Relaxed structures from a DFT study of these cases:
- a layer of atomic O on the Si-terminated hexagonal MoSi2(10-11) surface; 5.6 O atoms/nm²
- subsurface interstitial O under the Si-terminated hexagonal MoSi2(10-11) surface
- inward diffusion of O at the Si-terminated hexagonal MoSi2(10-11) surface
- outward diffusion of O at the Si-terminated hexagonal MoSi2(10-11) surface
- the transition state for diffusion of O into the Si-terminated hexagonal MoSi2(10-11) surface

They can include metastable forms, forms that only their symmetry keeps from distorting, and reference structures, such as a clean host or a free molecule. Many lattices were held, and may come from another functional. Learned potentials proposed many of the starting structures, and made any amorphous part.

A slab (18 Mo, 4 O and 40 Si atoms), relaxed in rev-vdW-DF2 with the first 18 atoms held:
62
Lattice="8.0505 0 0 -2.6412 8.8361 0 0 0 23.8" pbc="T T F"
Si 4.406 2.539 5.5
Si 6.859 3.272 5.518
Si 3.085 6.957 5.5
Si 5.538 7.69 5.518
Si 1.932 0.578 6.096
Si 0.611 4.996 6.096
Mo 4.406 0.114 6.648
Si 6.879 0.835 6.639
Mo 3.085 4.532 6.648
Si 5.559 5.253 6.639
Mo 0.622 2.592 7.217
Mo -0.699 7.01 7.217
Si 3.085 2.107 7.795
Mo 5.548 2.862 7.786
Si 1.764 6.525 7.795
Mo 4.228 7.28 7.786
Si 0.632 0.189 8.338
Si -0.689 4.607 8.338
Si 5.496 0.481 8.895
Si 1.749 4.174 8.877
Si 4.175 4.899 8.895
Si 0.429 8.592 8.877
Si 7.311 2.181 9.495
Si 5.99 6.599 9.495
Mo 1.736 1.722 10.074
Si 4.202 2.444 10.053
Mo 0.416 6.14 10.074
Si 2.881 6.862 10.053
Mo 5.976 4.207 10.593
Mo 4.655 8.625 10.593
Mo 4.178 0.044 11.197
Si 0.39 3.707 11.218
Mo 2.858 4.462 11.197
Si -0.931 8.125 11.218
Si 5.965 1.769 11.733
Si 4.644 6.187 11.733
Si 0.356 1.351 12.3
Si -0.965 5.769 12.3
Si 2.789 2.093 12.408
Si 1.468 6.511 12.408
Si 4.572 3.773 13.068
Si 3.251 8.191 13.068
Mo -0.993 3.322 13.349
Mo -2.313 7.74 13.349
Si 1.467 4.086 13.542
Si 0.146 8.504 13.542
Mo 4.654 1.376 14.076
Mo 3.333 5.794 14.076
Si 7.089 0.96 14.514
Si 5.769 5.378 14.514
Mo 1.38 1.668 14.558
Mo 0.059 6.086 14.558
Si 3.098 3.353 15.327
Si 1.778 7.771 15.327
Si 0.048 3.662 15.803
Si -1.272 8.08 15.803
Si 5.409 2.57 16.094
Si 4.089 6.988 16.094
O 4.142 3.46 16.705
O 2.822 7.878 16.705
O 6.801 3.089 16.816
O 5.48 7.507 16.816

A slab (18 Mo, 4 O and 40 Si atoms), relaxed in rev-vdW-DF2 with the first 18 atoms held:
62
Lattice="8.0505 0 0 -2.6412 8.8361 0 0 0 23.8" pbc="T T F"
Si 4.406 2.539 5.5
Si 6.859 3.272 5.518
Si 3.085 6.957 5.5
Si 5.538 7.69 5.518
Si 1.932 0.578 6.096
Si 0.611 4.996 6.096
Mo 4.406 0.114 6.648
Si 6.879 0.835 6.639
Mo 3.085 4.532 6.648
Si 5.559 5.253 6.639
Mo 0.622 2.592 7.217
Mo -0.699 7.01 7.217
Si 3.085 2.107 7.795
Mo 5.548 2.862 7.786
Si 1.764 6.525 7.795
Mo 4.228 7.28 7.786
Si 0.632 0.189 8.338
Si -0.689 4.607 8.338
Si 5.497 0.477 8.894
Si 1.747 4.177 8.868
Si 4.177 4.898 8.895
Si 0.428 8.591 8.873
Si 7.309 2.181 9.496
Si 5.99 6.597 9.501
Si 4.208 2.441 10.044
Mo 1.73 1.718 10.066
Mo 0.413 6.145 10.076
Si 2.885 6.861 10.052
Mo 5.979 4.21 10.606
Mo 4.654 8.629 10.609
Mo 4.177 0.045 11.194
Si 0.394 3.707 11.208
Mo 2.854 4.462 11.176
Si -0.934 8.127 11.222
Si 5.97 1.775 11.743
Si 4.649 6.2 11.75
Si 0.364 1.358 12.32
Si -0.958 5.768 12.342
Si 2.797 2.107 12.369
Si 1.474 6.509 12.417
Si 4.594 3.799 12.967
Si 3.251 8.195 13.042
Mo -0.986 3.319 13.379
Mo -2.309 7.749 13.4
Si 1.48 4.074 13.508
Si 0.159 8.476 13.519
Mo 4.613 1.374 14.027
Mo 3.35 5.777 14.066
Si 7.101 0.928 14.552
Mo 1.436 1.672 14.578
Si 5.768 5.281 14.626
Mo 0.103 6.115 14.614
Si 3.231 3.379 15.19
Si 1.85 7.819 15.298
Si 5.717 2.996 15.64
Si -1.217 8.142 15.807
Si 4.254 7.174 15.947
Si 0.197 3.306 16.008
O 0.466 4.9 16.243
O 2.947 7.967 16.621
O 6.841 2.919 16.888
O 5.599 7.516 16.855

A slab (18 Mo, 4 O and 40 Si atoms), relaxed in rev-vdW-DF2 with the first 18 atoms held:
62
Lattice="8.0505 0 0 -2.6412 8.8361 0 0 0 23.8" pbc="T T F"
Si 4.406 2.539 5.5
Si 6.859 3.272 5.518
Si 3.085 6.957 5.5
Si 5.538 7.69 5.518
Si 1.932 0.578 6.096
Si 0.611 4.996 6.096
Mo 4.406 0.114 6.648
Si 6.879 0.835 6.639
Mo 3.085 4.532 6.648
Si 5.559 5.253 6.639
Mo 0.622 2.592 7.217
Mo -0.699 7.01 7.217
Si 3.085 2.107 7.795
Mo 5.548 2.862 7.786
Si 1.764 6.525 7.795
Mo 4.228 7.28 7.786
Si 0.632 0.189 8.338
Si -0.689 4.607 8.338
Si 5.498 0.478 8.896
Si 1.747 4.177 8.867
Si 4.177 4.898 8.893
Si 0.427 8.591 8.874
Si 7.313 2.179 9.496
Si 5.986 6.601 9.503
Si 4.203 2.441 10.042
Si 2.891 6.86 10.05
Mo 1.732 1.717 10.071
Mo 0.41 6.145 10.073
Mo 5.979 4.211 10.611
Mo 4.656 8.627 10.608
Mo 4.174 0.042 11.199
Si 0.399 3.704 11.204
Mo 2.857 4.465 11.168
Si -0.937 8.13 11.231
Si 5.971 1.77 11.731
Si 4.648 6.212 11.766
Si 0.371 1.346 12.344
Si -0.973 5.782 12.326
Si 2.782 2.105 12.391
Si 1.481 6.511 12.391
Si 4.595 3.788 12.952
Si 3.253 8.204 13.044
Mo -0.971 3.31 13.366
Mo -2.322 7.769 13.423
Si 1.489 4.079 13.507
Si 0.16 8.476 13.533
Mo 4.627 1.387 14.011
Mo 3.333 5.779 14.058
Si 7.083 0.947 14.561
Mo 1.463 1.696 14.636
Si 5.786 5.221 14.647
Mo 0.089 6.069 14.558
Si 3.245 3.418 15.197
Si 1.86 7.717 15.26
Si 5.76 2.97 15.653
Si 0.194 3.744 15.821
Si 4.223 7.159 15.93
Si -1.189 7.686 15.967
O 1.761 0.439 16.227
O 2.92 7.963 16.602
O 6.953 3.142 16.823
O 5.535 7.248 16.941

A slab (18 Mo, 4 O and 40 Si atoms), relaxed in rev-vdW-DF2 with the first 18 atoms held:
62
Lattice="8.0505 0 0 -2.6412 8.8361 0 0 0 23.8" pbc="T T F"
Si 4.406 2.539 5.5
Si 6.859 3.272 5.518
Si 3.085 6.957 5.5
Si 5.538 7.69 5.518
Si 1.932 0.578 6.096
Si 0.611 4.996 6.096
Mo 4.406 0.114 6.648
Si 6.879 0.835 6.639
Mo 3.085 4.532 6.648
Si 5.559 5.253 6.639
Mo 0.622 2.592 7.217
Mo -0.699 7.01 7.217
Si 3.085 2.107 7.795
Mo 5.548 2.862 7.786
Si 1.764 6.525 7.795
Mo 4.228 7.28 7.786
Si 0.632 0.189 8.338
Si -0.689 4.607 8.338
Si 5.5 0.472 8.895
Si 1.748 4.178 8.866
Si 4.177 4.898 8.892
Si 0.429 8.591 8.875
Si 7.311 2.179 9.496
Si 5.982 6.601 9.501
Si 4.205 2.439 10.044
Mo 1.73 1.716 10.068
Mo 0.409 6.149 10.067
Si 2.892 6.857 10.052
Mo 5.977 4.216 10.604
Mo 4.651 8.622 10.628
Mo 4.171 0.039 11.205
Si 0.403 3.709 11.19
Mo 2.862 4.468 11.168
Si -0.946 8.132 11.227
Si 5.964 1.757 11.731
Si 4.657 6.213 11.793
Si 0.385 1.359 12.326
Si -0.972 5.79 12.299
Si 2.791 2.127 12.385
Si 1.502 6.478 12.395
Si 4.61 3.81 12.967
Si 3.262 8.175 13.04
Mo -0.977 3.306 13.331
Si 1.488 4.112 13.523
Mo -2.272 7.795 13.488
Si 0.18 8.465 13.469
Mo 4.589 1.365 14.052
Mo 3.389 5.754 14.09
Si 7.032 0.976 14.521
Mo 0.109 6.024 14.495
Mo 1.407 1.754 14.632
Si 5.822 5.231 14.651
Si 3.246 3.4 15.157
Si 1.68 7.923 15.48
Si 5.918 2.879 15.745
Si 0.107 3.741 15.731
Si 4.136 7.048 16.02
Si -1.357 7.975 15.967
O 1.506 0.714 16.337
O 0.226 7.375 16.292
O 2.876 7.897 16.699
O 5.512 7.282 16.946

A slab (18 Mo, 4 O and 40 Si atoms), relaxed in rev-vdW-DF2 with the first 18 atoms held:
62
Lattice="8.0505 0 0 -2.6412 8.8361 0 0 0 23.8" pbc="T T F"
Si 4.406 2.539 5.5
Si 6.859 3.272 5.518
Si 3.085 6.957 5.5
Si 5.538 7.69 5.518
Si 1.932 0.578 6.096
Si 0.611 4.996 6.096
Mo 4.406 0.114 6.648
Si 6.879 0.835 6.639
Mo 3.085 4.532 6.648
Si 5.559 5.253 6.639
Mo 0.622 2.592 7.217
Mo -0.699 7.01 7.217
Si 3.085 2.107 7.795
Mo 5.548 2.862 7.786
Si 1.764 6.525 7.795
Mo 4.228 7.28 7.786
Si 0.632 0.189 8.338
Si -0.689 4.607 8.338
Si 5.5 0.478 8.892
Si 1.748 4.177 8.864
Si 4.173 4.897 8.894
Si 0.433 8.59 8.889
Si 7.309 2.182 9.493
Si 5.988 6.593 9.498
Si 4.204 2.442 10.047
Mo 1.73 1.714 10.075
Mo 0.418 6.144 10.078
Si 2.888 6.861 10.054
Mo 5.98 4.214 10.609
Mo 4.653 8.625 10.59
Mo 4.195 0.05 11.247
Si 0.396 3.712 11.196
Mo 2.855 4.451 11.163
Si -0.93 8.128 11.19
Si 5.99 1.765 11.708
Si 4.629 6.212 11.757
Si 0.357 1.348 12.307
Si -0.982 5.779 12.334
Si 2.804 2.084 12.384
Si 1.498 6.52 12.403
Si 4.589 3.813 12.967
Si 3.248 8.201 13.193
Mo -2.279 7.779 13.345
Mo 7.04 3.303 13.354
Si 1.436 4.067 13.503
Si 0.192 8.391 13.502
Mo 3.275 5.74 14.02
Mo 4.589 1.431 14.135
Si 7.074 1.081 14.605
Mo 1.437 1.697 14.56
Mo 0.095 6.004 14.556
Si 5.667 5.352 14.862
Si 3.198 3.416 15.133
Si 0.132 3.551 15.72
Si 5.814 3.127 15.766
Si -2.029 7.849 15.812
Si 0.873 8.79 15.807
Si 3.214 7.141 15.987
O -1.488 6.264 16.163
O 1.887 0.049 16.388
O 1.819 7.748 16.725
O 4.54 7.925 16.673

A slab (18 Mo, 4 O and 40 Si atoms), relaxed in rev-vdW-DF2 with the first 18 atoms held:
62
Lattice="8.0505 0 0 -2.6412 8.8361 0 0 0 23.8" pbc="T T F"
Si 4.406 2.539 5.5
Si 6.859 3.272 5.518
Si 3.085 6.957 5.5
Si 5.538 7.69 5.518
Si 1.932 0.578 6.096
Si 0.611 4.996 6.096
Mo 4.406 0.114 6.648
Si 6.879 0.835 6.639
Mo 3.085 4.532 6.648
Si 5.559 5.253 6.639
Mo 0.622 2.592 7.217
Mo -0.699 7.01 7.217
Si 3.085 2.107 7.795
Mo 5.548 2.862 7.786
Si 1.764 6.525 7.795
Mo 4.228 7.28 7.786
Si 0.632 0.189 8.338
Si -0.689 4.607 8.338
Si 0.464 8.608 8.839
Si 5.527 0.465 8.894
Si 1.744 4.179 8.864
Si 4.164 4.886 8.893
Si 7.31 2.181 9.498
Si 5.956 6.581 9.513
Si 4.2 2.428 10.038
Mo 1.724 1.717 10.084
Mo 0.383 6.14 10.101
Si 2.884 6.859 10.054
Mo 5.957 4.2 10.609
Mo 4.687 8.622 10.655
Si -0.87 8.181 11.035
Mo 4.279 0.039 11.121
Si 0.377 3.697 11.214
Mo 2.83 4.454 11.174
Si 5.972 1.786 11.721
Si 4.641 6.216 11.771
Si 0.313 1.35 12.412
Si 2.75 2.064 12.406
Si -1.027 5.696 12.368
Si 1.463 6.447 12.402
O -0.766 8.328 12.738
Si 4.575 3.778 12.928
Si 3.147 8.202 13.078
Mo 7.046 3.325 13.385
Si 1.443 3.999 13.537
Mo 5.52 7.721 13.62
Si 0.582 8.312 13.85
Mo 4.612 1.468 13.962
Mo 3.276 5.692 14.085
Si 6.983 0.973 14.669
Mo 1.382 1.667 14.748
Si 5.701 5.153 14.745
Mo 0.016 5.987 14.66
Si 3.269 3.358 15.152
Si 5.803 2.907 15.789
Si 0.051 3.567 15.802
Si 1.911 6.689 15.901
Si 4.266 7.293 15.858
Si -1.209 7.694 15.978
O 1.819 0.429 16.282
O 2.881 7.733 16.778
O 5.515 7.289 16.963

A slab (18 Mo, 4 O and 40 Si atoms), relaxed in rev-vdW-DF2 with the first 18 atoms held:
62
Lattice="8.0505 0 0 -2.6412 8.8361 0 0 0 23.8" pbc="T T F"
Si 4.406 2.539 5.5
Si 6.859 3.272 5.518
Si 3.085 6.957 5.5
Si 5.538 7.69 5.518
Si 1.932 0.578 6.096
Si 0.611 4.996 6.096
Mo 4.406 0.114 6.648
Si 6.879 0.835 6.639
Mo 3.085 4.532 6.648
Si 5.559 5.253 6.639
Mo 0.622 2.592 7.217
Mo -0.699 7.01 7.217
Si 3.085 2.107 7.795
Mo 5.548 2.862 7.786
Si 1.764 6.525 7.795
Mo 4.228 7.28 7.786
Si 0.632 0.189 8.338
Si -0.689 4.607 8.338
Si 5.508 0.49 8.863
Si 1.752 4.169 8.862
Si 4.174 4.892 8.895
Si 0.42 8.578 8.906
Si 7.328 2.181 9.49
Si 5.975 6.594 9.496
Si 4.218 2.447 10.035
Mo 1.728 1.666 10.114
Mo 0.417 6.141 10.079
Si 2.887 6.853 10.063
Mo 5.989 4.221 10.614
Mo 4.63 8.628 10.619
Mo 4.322 0.128 11.155
Si 0.402 3.686 11.226
Mo 2.847 4.441 11.162
Si -0.993 8.068 11.269
Si 6.016 1.814 11.728
Si 4.612 6.211 11.765
Si 0.378 1.298 12.377
Si 2.793 2.11 12.399
Si -1.035 5.755 12.379
Si 1.374 6.466 12.41
O 0.377 8.138 12.512
Si 4.594 3.782 12.94
Si 3.205 8.235 13.071
Mo -0.984 3.319 13.387
Mo 5.592 7.72 13.502
Si 1.446 4.039 13.552
Mo 3.243 5.758 14.024
Mo 4.632 1.469 14.052
Si 0.081 8.524 14.239
Si 7.068 0.978 14.643
Mo 1.43 1.721 14.643
Si 5.667 5.161 14.71
Mo -0.015 5.96 14.676
Si 3.256 3.433 15.167
Si 1.859 7.367 15.386
Si 5.827 2.933 15.764
Si 0.053 3.61 15.849
Si 4.271 7.309 15.83
O 1.891 0.218 16.2
Si -1.192 7.466 16.196
O 2.893 7.948 16.591
O 5.43 7.221 17.039

A slab (18 Mo, 4 O and 40 Si atoms), relaxed in rev-vdW-DF2 with the first 18 atoms held:
62
Lattice="8.0505 0 0 -2.6412 8.8361 0 0 0 23.8" pbc="T T F"
Si 4.406 2.539 5.5
Si 6.859 3.272 5.518
Si 3.085 6.957 5.5
Si 5.538 7.69 5.518
Si 1.932 0.578 6.096
Si 0.611 4.996 6.096
Mo 4.406 0.114 6.648
Si 6.879 0.835 6.639
Mo 3.085 4.532 6.648
Si 5.559 5.253 6.639
Mo 0.622 2.592 7.217
Mo -0.699 7.01 7.217
Si 3.085 2.107 7.795
Mo 5.548 2.862 7.786
Si 1.764 6.525 7.795
Mo 4.228 7.28 7.786
Si 0.632 0.189 8.338
Si -0.689 4.607 8.338
Si 0.419 8.596 8.824
Si 5.499 0.486 8.893
Si 1.752 4.176 8.881
Si 4.171 4.903 8.904
Si 7.347 2.19 9.45
Si 5.991 6.585 9.499
Mo 1.754 1.739 10.093
Si 4.219 2.424 10.078
Mo 0.406 6.13 10.079
Si 2.874 6.879 10.078
Mo 4.726 8.641 10.511
Mo 5.961 4.21 10.623
Mo 4.035 0.01 11.136
Si 0.392 3.708 11.235
Mo 2.85 4.472 11.205
Si -0.955 8.103 11.231
Si 6.165 1.787 11.648
Si 4.606 6.275 11.777
Si -0.968 5.781 12.347
Si 0.363 1.284 12.437
Si 1.49 6.582 12.437
Si 2.757 2.118 12.453
O 5.391 0.531 12.646
Si 4.578 3.795 12.994
Mo -0.996 3.339 13.413
Mo -2.257 7.747 13.411
Si 1.444 4.112 13.565
Si 0.135 8.47 13.553
Si 3.454 8.251 13.794
Mo 3.287 5.799 14.123
Mo 4.55 1.436 14.317
Mo 0.068 6.094 14.61
Mo 1.432 1.676 14.742
Si 5.76 5.273 14.651
Si 7.061 1.326 14.994
Si 3.18 3.454 15.233
Si 1.614 7.869 15.521
Si 0.12 3.712 15.844
Si 5.782 3.186 15.916
Si -1.424 7.688 15.913
O 1.664 0.382 16.324
Si 3.891 6.835 16.26
O 2.682 7.77 16.892
O 5.335 7.231 16.954

A slab (18 Mo, 4 O and 40 Si atoms), relaxed in rev-vdW-DF2 with the first 18 atoms held:
62
Lattice="8.0505 0 0 -2.6412 8.8361 0 0 0 23.8" pbc="T T F"
Si 4.406 2.539 5.5
Si 6.859 3.272 5.518
Si 3.085 6.957 5.5
Si 5.538 7.69 5.518
Si 1.932 0.578 6.096
Si 0.611 4.996 6.096
Mo 4.406 0.114 6.648
Si 6.879 0.835 6.639
Mo 3.085 4.532 6.648
Si 5.559 5.253 6.639
Mo 0.622 2.592 7.217
Mo -0.699 7.01 7.217
Si 3.085 2.107 7.795
Mo 5.548 2.862 7.786
Si 1.764 6.525 7.795
Mo 4.228 7.28 7.786
Si 0.632 0.189 8.338
Si -0.689 4.607 8.338
Si 5.497 0.477 8.894
Si 1.747 4.177 8.868
Si 4.175 4.9 8.893
Si 0.428 8.59 8.881
Si 7.313 2.177 9.49
Si 5.989 6.602 9.501
Si 4.2 2.442 10.048
Mo 1.729 1.716 10.076
Mo 0.414 6.145 10.074
Si 2.886 6.856 10.054
Mo 5.978 4.207 10.594
Mo 4.647 8.625 10.606
Mo 4.181 0.047 11.208
Si 0.397 3.707 11.201
Mo 2.853 4.461 11.178
Si -0.928 8.132 11.236
Si 5.983 1.769 11.708
Si 4.647 6.198 11.754
Si 0.376 1.345 12.335
Si -0.98 5.783 12.297
Si 2.803 2.087 12.412
Si 1.484 6.512 12.418
Si 4.586 3.787 12.972
Si 3.246 8.183 13.048
Mo 7.06 3.311 13.342
Mo -2.307 7.766 13.374
Si 1.478 4.084 13.518
Si 0.186 8.443 13.536
Mo 4.612 1.369 14.131
Mo 3.341 5.736 14.093
Si 7.062 0.96 14.547
Si 5.78 5.233 14.616
Mo 0.05 6.079 14.564
Mo 1.408 1.676 14.657
Si 3.213 3.384 15.176
Si 0.162 3.734 15.731
O 4.507 0.165 15.799
Si 5.974 2.929 15.77
Si -1.461 7.708 15.821
Si 1.607 7.397 15.916
O 1.621 0.41 16.219
Si 3.96 6.661 16.261
O 5.359 7.22 16.918
O 2.662 6.989 17.223

A slab (18 Mo, 4 O and 40 Si atoms), relaxed in rev-vdW-DF2 with the first 18 atoms held:
62
Lattice="8.0505 0 0 -2.6412 8.8361 0 0 0 23.8" pbc="T T F"
Si 4.406 2.539 5.5
Si 6.859 3.272 5.518
Si 3.085 6.957 5.5
Si 5.538 7.69 5.518
Si 1.932 0.578 6.096
Si 0.611 4.996 6.096
Mo 4.406 0.114 6.648
Si 6.879 0.835 6.639
Mo 3.085 4.532 6.648
Si 5.559 5.253 6.639
Mo 0.622 2.592 7.217
Mo -0.699 7.01 7.217
Si 3.085 2.107 7.795
Mo 5.548 2.862 7.786
Si 1.764 6.525 7.795
Mo 4.228 7.28 7.786
Si 0.632 0.189 8.338
Si -0.689 4.607 8.338
Si 5.497 0.479 8.897
Si 1.747 4.176 8.867
Si 4.175 4.9 8.892
Si 0.427 8.592 8.875
Si 7.312 2.182 9.501
Si 5.989 6.6 9.5
Si 4.198 2.44 10.044
Mo 1.726 1.714 10.072
Mo 0.416 6.145 10.077
Si 2.887 6.857 10.051
Mo 5.976 4.211 10.597
Mo 4.659 8.623 10.605
Mo 4.17 0.039 11.208
Si 0.406 3.71 11.216
Mo 2.857 4.457 11.162
Si -0.928 8.129 11.229
Si 5.967 1.767 11.738
Si 4.634 6.199 11.748
Si 0.353 1.352 12.35
Si -0.987 5.784 12.32
Si 2.789 2.095 12.397
Si 1.462 6.503 12.418
Si 4.59 3.784 12.961
Si 3.236 8.198 13.041
Mo -0.987 3.351 13.336
Mo 5.71 7.757 13.357
Si 1.466 4.073 13.569
Si 0.166 8.471 13.599
Mo 4.664 1.379 14.035
Mo 3.304 5.754 14.072
Mo 1.461 1.688 14.611
Mo 0.017 6.09 14.572
Si 7.083 0.998 14.652
Si 5.738 5.223 14.663
Si 3.292 3.378 15.176
Si 1.826 7.643 15.36
O 4.915 8.319 15.403
Si 5.843 2.949 15.757
Si 0.081 3.679 15.776
Si -1.335 7.644 16.124
Si 4.106 6.974 16.188
O 1.733 0.378 16.268
O 2.749 7.721 16.818
O 5.524 6.866 17.112

A slab (18 Mo, 4 O and 40 Si atoms), relaxed in rev-vdW-DF2 with the first 18 atoms held:
62
Lattice="8.0505 0 0 -2.6412 8.8361 0 0 0 23.8" pbc="T T F"
Si 4.406 2.539 5.5
Si 6.859 3.272 5.518
Si 3.085 6.957 5.5
Si 5.538 7.69 5.518
Si 1.932 0.578 6.096
Si 0.611 4.996 6.096
Mo 4.406 0.114 6.648
Si 6.879 0.835 6.639
Mo 3.085 4.532 6.648
Si 5.559 5.253 6.639
Mo 0.622 2.592 7.217
Mo -0.699 7.01 7.217
Si 3.085 2.107 7.795
Mo 5.548 2.862 7.786
Si 1.764 6.525 7.795
Mo 4.228 7.28 7.786
Si 0.632 0.189 8.338
Si -0.689 4.607 8.338
Si 5.499 0.473 8.891
Si 1.747 4.175 8.869
Si 4.176 4.895 8.894
Si 0.425 8.596 8.866
Si 7.308 2.18 9.502
Si 5.988 6.6 9.502
Si 4.202 2.439 10.04
Si 2.88 6.857 10.039
Mo 1.72 1.714 10.078
Mo 0.413 6.137 10.074
Mo 5.98 4.213 10.6
Mo 4.634 8.627 10.643
Mo 4.168 0.03 11.157
Si 0.4 3.705 11.211
Mo 2.856 4.456 11.177
Si -0.942 8.125 11.208
Si 5.969 1.793 11.734
Si 4.64 6.199 11.739
Si -0.936 5.785 12.337
Si 0.347 1.328 12.382
Si 2.791 2.096 12.378
Si 1.551 6.513 12.421
Si 4.616 3.8 12.959
Si 3.264 8.364 12.998
Mo -0.968 3.354 13.364
Mo -2.232 7.717 13.402
Si 0.225 8.436 13.428
Si 1.491 4.08 13.534
Mo 4.625 1.43 14.012
Mo 3.392 5.7 14.058
O 3.913 7.753 14.546
Mo 1.471 1.652 14.618
Mo 0.108 6.105 14.578
Si 5.836 5.25 14.699
Si 7.061 1.434 14.997
Si 3.27 3.345 15.142
Si 1.143 8.352 15.707
Si 0.171 3.65 15.776
Si -1.423 7.667 15.841
Si 5.719 3.143 15.886
Si 3.701 7.059 16.181
O 2.218 0.15 16.366
O 5.206 7.542 16.777
O 2.427 7.974 16.78

A slab (18 Mo, 4 O and 40 Si atoms), relaxed in rev-vdW-DF2 with the first 18 atoms held:
62
Lattice="8.0505 0 0 -2.6412 8.8361 0 0 0 23.8" pbc="T T F"
Si 4.406 2.539 5.5
Si 6.859 3.272 5.518
Si 3.085 6.957 5.5
Si 5.538 7.69 5.518
Si 1.932 0.578 6.096
Si 0.611 4.996 6.096
Mo 4.406 0.114 6.648
Si 6.879 0.835 6.639
Mo 3.085 4.532 6.648
Si 5.559 5.253 6.639
Mo 0.622 2.592 7.217
Mo -0.699 7.01 7.217
Si 3.085 2.107 7.795
Mo 5.548 2.862 7.786
Si 1.764 6.525 7.795
Mo 4.228 7.28 7.786
Si 0.632 0.189 8.338
Si -0.689 4.607 8.338
Si 5.493 0.461 8.901
Si 1.747 4.177 8.865
Si 4.179 4.907 8.893
Si 0.419 8.592 8.874
Si 7.302 2.178 9.499
Si 5.992 6.624 9.527
Si 4.197 2.442 10.028
Si 2.879 6.858 10.047
Mo 1.716 1.711 10.065
Mo 0.405 6.139 10.074
Mo 5.972 4.213 10.601
Mo 4.645 8.616 10.66
Mo 4.17 0.029 11.152
Si 0.401 3.708 11.192
Mo 2.853 4.459 11.161
Si -0.907 8.145 11.316
Si 5.955 1.782 11.72
Si 4.623 6.217 11.773
Si 0.334 1.339 12.34
Si 2.796 2.06 12.337
Si -0.977 5.794 12.307
Si 1.513 6.52 12.427
Si 4.598 3.782 12.93
Si 3.244 8.322 13.035
Mo -0.984 3.351 13.336
Si 1.497 4.038 13.491
Mo -2.201 7.744 13.501
Si 0.308 8.413 13.77
Mo 4.622 1.468 13.96
Mo 3.37 5.685 14.043
Mo 1.447 1.675 14.515
Mo 0.102 5.959 14.564
Si 5.804 5.198 14.682
O 3.853 7.746 14.67
Si 7.06 1.357 14.911
Si 3.25 3.312 15.121
Si 0.151 3.566 15.734
Si 5.729 3.085 15.84
Si -1.459 7.501 15.952
Si 3.759 6.844 16.197
Si 1.011 7.313 16.3
O 5.203 7.28 16.896
O 2.483 7.578 17.025
O -0.263 8.126 17.029

A slab (18 Mo, 4 O and 40 Si atoms), relaxed in rev-vdW-DF2 with the first 18 atoms held:
62
Lattice="8.0505 0 0 -2.6412 8.8361 0 0 0 23.8" pbc="T T F"
Si 4.406 2.539 5.5
Si 6.859 3.272 5.518
Si 3.085 6.957 5.5
Si 5.538 7.69 5.518
Si 1.932 0.578 6.096
Si 0.611 4.996 6.096
Mo 4.406 0.114 6.648
Si 6.879 0.835 6.639
Mo 3.085 4.532 6.648
Si 5.559 5.253 6.639
Mo 0.622 2.592 7.217
Mo -0.699 7.01 7.217
Si 3.085 2.107 7.795
Mo 5.548 2.862 7.786
Si 1.764 6.525 7.795
Mo 4.228 7.28 7.786
Si 0.632 0.189 8.338
Si -0.689 4.607 8.338
Si 5.496 0.487 8.891
Si 1.746 4.172 8.88
Si 4.178 4.896 8.901
Si 0.416 8.597 8.855
Si 7.304 2.185 9.506
Si 5.98 6.594 9.524
Si 2.889 6.866 10.014
Mo 1.735 1.727 10.079
Si 4.223 2.442 10.053
Mo 0.402 6.122 10.074
Mo 5.965 4.202 10.63
Mo 4.695 8.639 10.552
Mo 4.111 0.113 11.109
Si 0.384 3.67 11.243
Mo 2.846 4.454 11.196
Si -0.924 8.098 11.27
Si 5.973 1.688 11.8
Si 4.601 6.229 11.782
Si 0.343 1.29 12.38
Si 2.768 2.096 12.415
Si -1.039 5.769 12.361
O 2.305 7.585 12.385
Si 1.417 6.149 12.46
Si 4.581 3.782 13.014
Mo 7.06 3.284 13.397
Mo -2.31 7.728 13.445
Si 3.343 8.112 13.638
Si 0.113 8.488 13.607
Si 1.498 3.992 13.697
Mo 4.605 1.357 14.07
Mo 3.369 5.62 14.343
Mo 0.069 6.036 14.605
Mo 1.425 1.626 14.698
Si 5.8 5.178 14.715
Si 7.065 1.121 14.771
Si 3.305 3.271 15.279
Si 1.737 7.716 15.439
Si 0.07 3.657 15.844
Si 5.82 2.912 15.864
Si -1.394 7.68 15.931
O 1.7 0.384 16.297
Si 3.98 6.839 16.347
O 2.755 7.85 16.842
O 5.42 7.252 17.037

A slab (18 Mo, 4 O and 40 Si atoms), relaxed in rev-vdW-DF2 with the first 18 atoms held:
62
Lattice="8.0505 0 0 -2.6412 8.8361 0 0 0 23.8" pbc="T T F"
Si 4.406 2.539 5.5
Si 6.859 3.272 5.518
Si 3.085 6.957 5.5
Si 5.538 7.69 5.518
Si 1.932 0.578 6.096
Si 0.611 4.996 6.096
Mo 4.406 0.114 6.648
Si 6.879 0.835 6.639
Mo 3.085 4.532 6.648
Si 5.559 5.253 6.639
Mo 0.622 2.592 7.217
Mo -0.699 7.01 7.217
Si 3.085 2.107 7.795
Mo 5.548 2.862 7.786
Si 1.764 6.525 7.795
Mo 4.228 7.28 7.786
Si 0.632 0.189 8.338
Si -0.689 4.607 8.338
Si 5.511 0.488 8.885
Si 1.749 4.171 8.871
Si 4.174 4.895 8.896
Si 0.436 8.597 8.888
Si 7.311 2.188 9.506
Si 5.989 6.596 9.499
Si 2.897 6.878 10.009
Mo 1.747 1.727 10.091
Si 4.226 2.416 10.067
Mo 0.412 6.14 10.072
Mo 4.698 8.653 10.545
Mo 5.957 4.201 10.609
Mo 4.2 0.065 11.197
Si 0.376 3.693 11.229
Mo 2.84 4.47 11.196
Si -0.913 8.133 11.199
Si 4.618 6.264 11.719
Si 5.986 1.725 11.818
Si -1.078 5.757 12.338
Si 0.321 1.319 12.405
Si 2.768 2.142 12.413
Si 1.295 6.334 12.394
O 2.551 7.489 12.661
Si 4.593 3.847 12.986
Mo -2.227 7.769 13.337
Mo 7.041 3.352 13.414
Si 0.171 8.52 13.473
Si 1.45 4.102 13.565
Si 3.519 8.47 13.71
Mo 3.312 5.79 14.045
Mo 4.573 1.484 14.117
Mo 0.044 6.139 14.564
Mo 1.435 1.728 14.652
Si 5.733 5.351 14.687
Si 7.044 1.548 15.207
Si 3.219 3.465 15.207
Si 0.171 3.767 15.804
Si -1.67 7.8 15.772
Si 0.991 8.364 15.768
Si 5.711 3.317 15.96
Si 3.502 7.125 16.088
O 2.063 0.148 16.42
O 4.976 7.627 16.747
O 2.26 7.957 16.855
